We ran r2SCAN on Pca2₁ Hf$_{0.5}$Zr$_{0.5}$O$_{2}$ with Ga on 3.12% and P on 3.12% of the cation sites (mechanically free, single SQS configuration Hf$_{15}$Zr$_{15}$GaPO$_{64}$, uniform polarization flip, spacer layers turn polar and polar layers turn into spacers) (remark: not checked against measurements; another path to the same state is lower) and found that its ferroelectric switching barrier is 49.9 meV per formula unit.
When ZrO$_{2}$:Ba (Pca2₁, 6.25% cation-site substitution, 3.12% of O sites vacant for charge balance) (biaxially strained (-2%) (111) film, single Zr$_{30}$Ba$_{2}$O$_{62}$ SQS, coherent polarization reversal, O-crossing path through Pbcm (cation planes traversed)) is calculated with LDA (remark: not checked against measurements), the ferroelectric switching barrier is 98.2 meV per formula unit, the end-point energy difference of the switching path (final minus initial) at fixed dopant arrangement is -5.5 meV per formula unit and the switched charge density along c divided by two (P$_{s}$) is 57.0 μC cm⁻².
We ran r2SCAN on polar orthorhombic (Pca21) HfO2 with Sr on 3.12% of the cation sites and Nb on 6.25% of the cation sites (stress-free, one quasi-random Hf29Nb2SrO64 cell, lowest unconstrained path found for polarization reversal in 32 formula units) (remark: not checked against measurements) and found that its ferroelectric switching barrier is 60.7 meV per formula unit.
We ran PBEsol on HfO$_{2}$:Lu (Pca2₁, 6.25% cation-site substitution, 1.56% of O sites vacant for charge balance) ((111) film, +2% biaxial strain, one Hf$_{30}$Lu$_{2}$O$_{63}$ SQS, lowest-barrier unconstrained switching path found, 32 f.u.) (remark: not checked against measurements; the path passes a structure below both polar states) and found that its ferroelectric switching barrier is 22.1 meV per formula unit.
When wz-AlN with a cation-site Y concentration of 8.33% (+3% biaxially strained (0001) film, disorder represented by a single Al$_{44}$Y$_{4}$N$_{48}$ SQS, concerted polarization flip through the flat-layered hexagonal structure) is calculated with LDA (remark: not checked against measurements), the ferroelectric switching barrier is 172.4 meV per formula unit and the end-point energy difference of the switching path (final minus initial) at fixed dopant arrangement is 0.4 meV per formula unit.
When polar orthorhombic (Pca21) HfO2 with Sr on 3.12% of the cation sites, compensating vacancies on 1.56% of the O sites and uncompensated vacancies on 1.56% of the O sites (stress-free, one quasi-random Hf31SrO62 cell, lowest unconstrained path found for polarization reversal in 32 formula units) is calculated with r2SCAN+rVV10 (remark: not checked against measurements; may be too high; a path that begins at a vacancy wasn't tried), the ferroelectric switching barrier is 54.8 meV per formula unit.
We ran HSE06 on r2SCAN+rVV10 geometries on polar orthorhombic (Pca21) HfO2 with Sc on 12.5% of the cation sites and Mo on 6.25% of the cation sites (stress-free, one quasi-random Hf26Sc4Mo2O64 cell, lowest unconstrained path found for polarization reversal in 32 formula units) (remark: not checked against measurements; the saddle is unconfirmed) and found that its ferroelectric switching barrier is 26.1 meV per formula unit.
We ran r2SCAN+rVV10 on N/F anion-codoped Pca21 HfO$_{2}$, N on 1.56% and F on 1.56% of the anion sublattice (free of stress, Hf$_{32}$O$_{62}$NF per cell, easiest unconstrained route found for 180° polarization switching in 32 formula units) (remark: not checked against measurements) and found that its ferroelectric switching barrier is 58.9 meV per formula unit.
We ran r2SCAN on orthorhombic Pca2₁ Hf$_{0.5}$Zr$_{0.5}$O$_{2}$ ((101) film, +2% biaxial strain, one Hf$_{16}$Zr$_{16}$O$_{64}$ SQS, lowest-barrier unconstrained switching path found, 32 f.u.) (remark: not checked against measurements; its saddle is one of uniform reversal) and found that its ferroelectric switching barrier is 37.7 meV per formula unit.
We ran LDA on wurtzite GaN alloyed with Be and Hf at 4.17% and 4.17% of the cation sites, respectively (zero external stress, single Ga$_{44}$Be$_{2}$Hf$_{2}$N$_{48}$ SQS cell, lowest-lying free (unconstrained) switching path found, 48-f.u. cell) (remark: not checked against measurements) and found that its ferroelectric switching barrier is 114.9 meV per formula unit.
We ran r2SCAN+rVV10 on polar orthorhombic (Pca21) Hf$_{0.5}$Zr$_{0.5}$O$_{2}$ with Y on 3.12% of the cation sites and F on 1.56% of the anion sites (zero external stress, single Zr$_{16}$Hf$_{15}$YO$_{63}$F SQS cell, lowest-lying free (unconstrained) switching path found, 32-f.u. cell) (remark: not checked against measurements) and found that its ferroelectric switching barrier is 54.9 meV per formula unit.
We ran HSE06 on r2SCAN+rVV10 geometries on Pca2₁ HfO$_{2}$ with Y on 9.38% and V on 9.38% of the cation sites (zero external stress, single Hf$_{26}$Y$_{3}$V$_{3}$O$_{64}$ SQS cell, lowest-lying free (unconstrained) switching path found, 32-f.u. cell) (remark: not checked against measurements; the path passes a structure below both polar states) and found that its ferroelectric switching barrier is 17.9 meV per formula unit.
We ran LDA on HfO$_{2}$:Ho (Pca2₁, 12.5% cation-site substitution, 3.12% of O sites vacant for charge balance) (unstressed, one Hf$_{28}$Ho$_{4}$O$_{62}$ SQS, uniform polarization inversion, SA-type oxygen displacement across the cation planes, Pbcm structure on the path) (remark: not checked against measurements) and found that its ferroelectric switching barrier is 177.0 meV per formula unit, its end-point energy difference of the switching path (final minus initial) at fixed dopant arrangement is 20.5 meV per formula unit and its switched charge density along c divided by two (P$_{s}$) is 70.5 μC cm⁻².
When wurtzite AlN alloyed with In and La at 16.7% and 16.7% of the cation sites, respectively (zero stress, single Al$_{32}$In$_{8}$La$_{8}$N$_{48}$ SQS, homogeneous polarization switching via the nonpolar h-BN-like phase) is calculated with PBEsol (remark: not checked against measurements), the ferroelectric switching barrier is 286.8 meV per formula unit, the end-point energy difference of the switching path (final minus initial) at fixed dopant arrangement is -0.3 meV per formula unit and the switched charge density along c divided by two (P$_{s}$) is 116.7 μC cm⁻².
When polar orthorhombic (Pca21) ZrO2 ((101) film at 0% biaxial strain, uniform polarization reversal through the tetragonal structure) is calculated with HSE06 on r2SCAN+rVV10 geometries (remark: not checked against measurements), the ferroelectric switching barrier is 41.5 meV per formula unit.
We ran PBEsol on wurtzite AlN alloyed with Ca and Ti at 16.7% and 16.7% of the cation sites, respectively ((0001) film, -2% biaxial strain, one Al$_{32}$Ca$_{8}$Ti$_{8}$N$_{48}$ SQS, lowest-barrier unconstrained switching path found, 48 f.u.) (remark: not checked against measurements) and found that its ferroelectric switching barrier is 61.5 meV per formula unit.
We ran HSE06 on r2SCAN+rVV10 geometries on polar orthorhombic (Pca21) Hf0.5Zr0.5O2 with La on 3.12% of the cation sites and P on 3.12% of the cation sites (stress-free, one quasi-random Hf15Zr15LaPO64 cell, lowest unconstrained path found for polarization reversal in 32 formula units) (remark: not checked against measurements; its saddle is one of uniform reversal) and found that its ferroelectric switching barrier is 31.9 meV per formula unit.
When Pca2₁ ZrO$_{2}$ with La on 6.25% and W on 3.12% of the cation sites (zero external stress, single Zr$_{29}$La$_{2}$WO$_{64}$ SQS cell, lowest-lying free (unconstrained) switching path found, 32-f.u. cell) is calculated with HSE06 on r2SCAN+rVV10 geometries (remark: not checked against measurements), the ferroelectric switching barrier is 8.7 meV per formula unit.
When wurtzite AlN alloyed with Mg and Sn at 8.33% and 8.33% of the cation sites, respectively (zero external stress, single Al$_{40}$Mg$_{4}$Sn$_{4}$N$_{48}$ SQS cell, lowest-lying free (unconstrained) switching path found, 48-f.u. cell) is calculated with r2SCAN (remark: not checked against measurements), the ferroelectric switching barrier is 83.2 meV per formula unit.
We ran HSE06 on r2SCAN+rVV10 geometries on ferroelectric orthorhombic (Pca2_1) HfO$_{2}$ with 3.12% uncompensated oxygen vacancies (per O site) ((111) film, in-plane strain +2% (biaxial), Hf$_{32}$O$_{62}$ cell, uniform P → −P via Pbcm, O ions crossing cation planes) (remark: not checked against measurements) and found that its ferroelectric switching barrier is 201.9 meV per formula unit.
When ZrO$_{2}$:Sr (Pca2₁, 6.25% cation-site substitution, 3.12% of O sites vacant for charge balance) (biaxially strained (+2%) (001) film, single Zr$_{30}$Sr$_{2}$O$_{62}$ SQS, coherent polarization reversal, O-crossing path through Pbcm (cation planes traversed)) is calculated with r2SCAN (remark: not checked against measurements), the ferroelectric switching barrier is 138.9 meV per formula unit, the end-point energy difference of the switching path (final minus initial) at fixed dopant arrangement is 0.1 meV per formula unit and the switched charge density along c divided by two (P$_{s}$) is 67.6 μC cm⁻².
When ferroelectric orthorhombic (Pca2_1) Hf$_{0.5}$Zr$_{0.5}$O$_{2}$ with 1.56% uncompensated oxygen vacancies (per O site) ((111) film, -2% biaxial strain, one Hf$_{16}$Zr$_{16}$O$_{63}$ SQS, lowest-barrier unconstrained switching path found, 32 f.u.) is calculated with LDA (remark: not checked against measurements; a path that begins at a vacancy wasn't tried), the ferroelectric switching barrier is 26.9 meV per formula unit.
When wurtzite GaN with Zn on 8.33% of the cation sites and Ti on 8.33% of the cation sites ((0001) film at 0% biaxial strain, one quasi-random Ga40Zn4Ti4N48 cell, uniform polarization reversal through the layered hexagonal structure) is calculated with PBEsol (remark: not checked against measurements), the ferroelectric switching barrier is 441.1 meV per formula unit, the end-point energy difference of the switching path (final minus initial) at fixed dopant arrangement is 1.3 meV per formula unit and the switched charge density along c divided by two (P$_{s}$) is 131.6 μC cm⁻².
We ran PBEsol on wurtzite AlN alloyed with Sr and Zr at 12.5% and 12.5% of the cation sites, respectively (zero stress, single Al$_{36}$Sr$_{6}$Zr$_{6}$N$_{48}$ SQS, homogeneous polarization switching via the nonpolar h-BN-like phase) (remark: not checked against measurements) and found that its ferroelectric switching barrier is 168.3 meV per formula unit, its end-point energy difference of the switching path (final minus initial) at fixed dopant arrangement is -13.5 meV per formula unit and its switched charge density along c divided by two (P$_{s}$) is 116.8 μC cm⁻².
We ran PBEsol on wurtzite AlN alloyed with Zn and Zr at 16.7% and 16.7% of the cation sites, respectively (-1% biaxially strained (0001) film, disorder represented by a single Al$_{32}$Zn$_{8}$Zr$_{8}$N$_{48}$ SQS, concerted polarization flip through the flat-layered hexagonal structure) (remark: not checked against measurements) and found that its ferroelectric switching barrier is 340.2 meV per formula unit, its end-point energy difference of the switching path (final minus initial) at fixed dopant arrangement is -7.9 meV per formula unit and its switched charge density along c divided by two (P$_{s}$) is 123.8 μC cm⁻².
When wurtzite GaN alloyed with Zn and Ge at 16.7% and 16.7% of the cation sites, respectively (zero stress, single Ga$_{32}$Zn$_{8}$Ge$_{8}$N$_{48}$ SQS, homogeneous polarization switching via the nonpolar h-BN-like phase) is calculated with r2SCAN+rVV10 (remark: not checked against measurements), the ferroelectric switching barrier is 460.3 meV per formula unit, the end-point energy difference of the switching path (final minus initial) at fixed dopant arrangement is 0.4 meV per formula unit and the switched charge density along c divided by two (P$_{s}$) is 134.5 μC cm⁻².
When ZrO$_{2}$ in the polar orthorhombic Pca2_1 structure with Se substituted on 1.56% of the anion sites (Zr$_{32}$O$_{63}$Se cell at zero stress, coherent polarization reversal along the Pbcm pathway, O ions moving across the cation planes) is calculated with PBEsol (remark: not checked against measurements), the ferroelectric switching barrier is 114.0 meV per formula unit, the end-point energy difference of the switching path (final minus initial) at fixed dopant arrangement is 0.1 meV per formula unit and the switched charge density along c divided by two (P$_{s}$) is 62.9 μC cm⁻².
We ran LDA on Pca2₁ ZrO$_{2}$ with Sc on 6.25% and V on 6.25% of the cation sites (zero external stress, single Zr$_{28}$Sc$_{2}$V$_{2}$O$_{64}$ SQS cell, lowest-lying free (unconstrained) switching path found, 32-f.u. cell) (remark: not checked against measurements) and found that its ferroelectric switching barrier is 8.2 meV per formula unit.
When In-doped wurtzite ZnO with In on 12.5% of cation sites and charge-compensating vacancies on 6.25% of cation sites (zero external stress, single Zn$_{39}$In$_{6}$O$_{48}$ SQS cell, lowest-lying free (unconstrained) switching path found, 48-f.u. cell) is calculated with HSE06 on r2SCAN+rVV10 geometries (remark: not checked against measurements), the ferroelectric switching barrier is 48.0 meV per formula unit.
We ran HSE06 on r2SCAN+rVV10 geometries on HfO$_{2}$:Mg (Pca2₁, 6.25% cation-site substitution, 3.12% of O sites vacant for charge balance) ((111) film, -2% biaxial strain, one Hf$_{30}$Mg$_{2}$O$_{62}$ SQS, lowest-barrier unconstrained switching path found, 32 f.u.) (remark: not checked against measurements) and found that its ferroelectric switching barrier is 10.4 meV per formula unit.
When polar orthorhombic (Pca21) ZrO2 with La on 6.25% of the cation sites and Mo on 3.12% of the cation sites (stress-free, one quasi-random Zr29La2MoO64 cell, uniform polarization reversal with the polar and spacer layers swapping roles) is calculated with r2SCAN+rVV10 (remark: not checked against measurements), the ferroelectric switching barrier is 27.6 meV per formula unit, the end-point energy difference of the switching path (final minus initial) at fixed dopant arrangement is 4.4 meV per formula unit and the switched charge density along c divided by two (P$_{s}$) is 51.2 μC cm⁻².
When Hf$_{0.5}$Zr$_{0.5}$O$_{2}$:Ba (Pca2₁, 3.12% cation-site substitution, 1.56% of O sites vacant for charge balance) ((111) film, -2% biaxial strain, one Zr$_{16}$Hf$_{15}$BaO$_{63}$ SQS, lowest-barrier unconstrained switching path found, 32 f.u.) is calculated with r2SCAN+rVV10 (remark: not checked against measurements), the ferroelectric switching barrier is 29.7 meV per formula unit.